Simulation summary

trigonal LiTm2AsS2 (P-3m1, #164) by HSE06 (remark: 4f levels left out) → computed band gap Eg 1.06 eV
B11 TiAu (P4/nmm) by r2SCAN → computed band gap Eg 0.00 eV
CoNi2Ga3 (P-3m1) by r2SCAN → computed band gap Eg 0.00 eV
orthorhombic La3AsS3 (Pnma, #62) by r²SCAN+rVV10 → computed band gap Eg 0.57 eV
cubic Pt2CuZn (Fm-3m, #225) by r2SCAN → computed band gap Eg 0.00 eV
orthorhombic thallous formate (Pnna, #52) by HSE06 → computed band gap Eg 4.41 eV
hexagonal KZr4Se5 (P63/mmc, #194) by r2SCAN → computed band gap Eg 0.00 eV
hexagonal CsAs4O6I (P6/mmm, #191) by HSE06 → computed band gap Eg 3.60 eV
tetragonal Tl2AlF5 (P4/mmm, #123) by HSE06 → computed band gap Eg 4.83 eV
orthorhombic Pd2Pb2Ge (Cmc21, #36) by r2SCAN → computed band gap Eg 0.00 eV
tetragonal Ag2Pt2O3 (I41/amd, #141) by r2SCAN → computed band gap Eg 0.33 eV
Ag3PO4 (P-43n) by r2SCAN → computed band gap Eg 0.59 eV
CsLiZr2S4 (R-3m) by PBE → computed band gap Eg 0.00 eV
tetragonal Cu2CdI4 (I-42m, #121) by HSE06+D3 → computed band gap Eg 2.69 eV
Na2PtH6 (Fm-3m) by HSE06 → computed band gap Eg 4.61 eV
orthorhombic aluminium antimonate (Pnc2, #30) by r²SCAN+rVV10 → computed band gap Eg 2.90 eV